SrPtF₆ (space group #148) | r2SCAN meta-GGA | shear modulus: 8 GPa | Young's modulus: 20 GPa
LiTaPd₂ (space group #12) | r2SCAN meta-GGA | shear modulus: 41 GPa | Young's modulus: 105 GPa
NbReSi (space group #189) | r2SCAN meta-GGA | shear modulus: 133.9 GPa | Young's modulus: 343 GPa
BaAl₂TiO₆ (space group #12) | r²SCAN+rVV10 | shear modulus: 59 GPa | Young's modulus: 152 GPa
LuMgCu (space group P-62m), no spin | r2SCAN meta-GGA | shear modulus: 24 GPa | Young's modulus: 65 GPa
CuMo₂Te₂I (space group #187) | r2SCAN meta-GGA | shear modulus: 13 GPa | Young's modulus: 33 GPa
ScPtGe (space group #62) | r2SCAN meta-GGA | shear modulus: 52.9 GPa | Young's modulus: 142 GPa
orthorhombic LiGaSe₂ | r2SCAN meta-GGA | shear modulus: 19.4 GPa | Young's modulus: 50 GPa